vdW-DF-cx gives K4TeSe (P4/mmm, no. 123) (cell parameters taken from Rb4TeSe) (remark: without LO-TO splitting) a maximum zone-center phonon frequency (no LO-TO splitting) of 137 cm-1. PET-MAD-S 1.6 (machine-learned potential) predicts that Sr2PdCu (R3m) has a formation enthalpy of -0.37 eV per atom. MACE-MPA-0 (machine-learned potential) gives CuF3 (P6322, no. 182) a lowest zone-center optical phonon frequency (negative if imaginary) of 144.3 cm-1. rev-vdW-DF2 gives GaBr2I (C2/m, no. 12) an atomic volume of 33.7 A^3/atom. TM predicts that ZrWSn2S8 (C2/m, no. 12) (remark: doubtful: it includes the strain energy of another functional's geometry) has a formation enthalpy of -0.75 eV per atom. DFT-PBEsol gives RbCsSc2Se4 (P-6m2, no. 187) (cell parameters taken from RbCsSc2S4) a total (electronic + ionic) dielectric constant of 13.4. DFT-HSE06 gives chalcopyrite AgGaSe2 (I-42d) (+1.6% uniaxial strain along [110]) a mean transverse normal strain of -0.560 %. HSEsol predicts that NaLiCdO2 (C2/m, no. 12) has a computed lowest direct bandgap of 2.446 eV, a Voigt–Reuss–Hill shear modulus of 26.38 GPa, an E_VRH of 68.75 GPa, a VRH Poisson's ratio of 0.303, a longitudinal sound velocity vl (polycrystalline) of 4.511 km s⁻¹ and a polycrystalline transverse sound velocity of 2.398 km s⁻¹. rVV10 predicts that Sr3Bi2Se4Te2 (R-3m, no. 166) has a bulk modulus B0 of 38 GPa. DFT-PBEsol predicts that NbRhSb (F-43m) has an electronic DOS in a window of about ±0.4 eV centered on the Fermi energy of 1.089 states/eV per atom, a near-EF spin polarization of 20.09 % and a largest on-site spin moment of 0.475 Bohr magnetons. DFT-HSE06 predicts that AgZnScSe3 (Cm) (on the lattice of AgZnGaSe3) has a computed lowest direct bandgap of 2.314 eV. LAK gives AlPt (P4/mmm) an electronic DOS in a window of about ±0.4 eV centered on the Fermi energy of 0.316 states/eV per atom.